| Formula | Symmetry | Case | Method | Remark | Result |
|---|---|---|---|---|---|
| Co3AgCu3(11-20) slab | R3m | 6.4 Å thick | r2SCAN meta-GGA | doubtful | spin polarisation of the electronic states near the Fermi level -41.24 % |
| CdSiN2 | I-42d | B atom occupying a Si lattice site, 1 out of 8 | HSE06 hybrid DFT | - | computed maximum gap around the Fermi energy 2.401 eV; computed HOMO-LUMO energy gap ΔEHL 0.000 eV; total magnetization of the cell 1 Bohr magnetons; largest local magnetic moment (spin contribution) 0.129 Bohr magnetons |